Computed values

HSE06 run on β-Si₃N₄ (space group P6₃/m), V_N-C_N pair, charge -1, spin 1/2, on the N site with 3 Si at a mean 1.73 Å and the N site with 3 Si at a mean 1.74 Å, about Cs symmetry, nucleus: C with 3 Si at 1.78 Å, part of the defect, 2.87 Å from the atom with the most spin finished: isotropic ¹³C hyperfine coupling a = -1.37 MHz, axial ¹³C hyperfine coupling b (A∥ = a + 2b) = 0.79 MHz, net spin on the atom (in its Voronoi cell) = 0.007 electrons, net p spin on the atom (in its PAW sphere) = 0.002 electrons
PBEsol + dilute-defect thermodynamics with r²SCAN vibrations run on intermetallic Pd₂Al₃ (space group P3̄m1), Alᵢ, lowest-energy non-dumbbell interstitial found, in an open site (remark: not checked against measurements) finished: log10 of the equilibrium concentration per lattice site at 400 °C (stoichiometric crystal) = -2.9, log10 of the equilibrium concentration per lattice site at 400 °C (0.2 at.% excess Al) = -2.5, log10 of the equilibrium concentration per lattice site at 400 °C (0.2 at.% excess Pd) = -3.3
RPBE//rev-vdW-DF2 run on the reaction Rh(cod)(Cp)* → Rh(cyclo[CCH2CH2CHCHCH2CH2CH])(Cp)* + H* on Rh(211), cod: 1,5-cyclooctadiene (remark: the reactant is unbound in this method, so this means little) finished: activation barrier from the adsorbed reactant = 0.36 eV
r²SCAN+rVV10 run on a-SiOCN (11 at.% H, Si₄₀O₄₀N₁₈C₁₀H₁₄ supercell), one N2 molecule, at one cell's bottleneck, in a ring of 9 Si, 2 C, 4 N and 3 O atoms, centred 1.93 Å from the nearest atom of the undisturbed glass, closest contact N to H 2.42 Å (remark: the glass is a bond-switching model; for the intact gas, which may also react with the glass) finished: length of the hop over the barrier = 8.8 Å, largest net move of an atom of the glass in the hop over the barrier = 0.2 Å, barrier of that single hop from its shallower side (at coarser settings) = 1.12 eV, barrier of that single hop from its deeper side (at coarser settings) = 1.42 eV
rev-vdW-DF2//r²SCAN+rVV10 run on Cl/Ge(111), reaction AsH3(g) + Cl* → AsH2* + HCl(g) (exchange with a surface group; the two bonds swap partners) at a surface Ge atom, slab model with a 1.25 nm² lateral cell (remark: not checked against measurements) finished: activation barrier (from the adsorbed state) = 1.48 eV, transition-state energy (relative to the separated reactants) = 1.38 eV, reverse barrier (from the adsorbed products) = 1.64 eV, overall barrier (largest rise from any state to a later one, desorption included) = 1.48 eV
r²SCAN+rVV10 run on C on Sb's site in free-standing monolayer antimonene (buckled honeycomb) (remark: such values missed their lab check) finished: transition level above valence band (+1/0) = -0.34 eV, transition level below conduction band (+1/0) = 1.84 eV, transition level relative to the vacuum level (+1/0) = -5.41 eV, transition level above valence band (0/-1) = 1.32 eV, transition level below conduction band (0/-1) = 0.18 eV, transition level relative to the vacuum level (0/-1) = -3.75 eV
HSE06 on r²SCAN geometries run on amorphous indium zinc oxide with an atomic In:Zn ratio of 1:2, O atom (bonded to 4 Zn; 2.87 Å from the defect) at interstitial H (charge -1; as a hydroxyl; nearest metals Zn at 2.5 Å, Zn at 2.5 Å, Zn at 2.6 Å, Zn at 2.6 Å and In at 2.7 Å) (remark: such values missed their lab check; a learned potential made the glass; it may ionize in a larger cell; metals trap two of the electrons, and in HSE06 such forms are almost never as stable as charge +1) finished: quadrupole coupling C_Q of ¹⁷O = -1.87 MHz
PBE0-D3(BJ)/SMD//B3LYP-D4 run on aqueous cleavage of the Si-O bond of Si(OH)2F-OSiH3 (a cluster model of SiO2) by water (helped by NH4⁺), 3 extra explicit H2O, [etchant] = 1 M, associative pathway (remark: this method missed its lab check) finished: Gibbs energy of the product complex relative to the separated reactants (25 °C) = 26.7 kJ/mol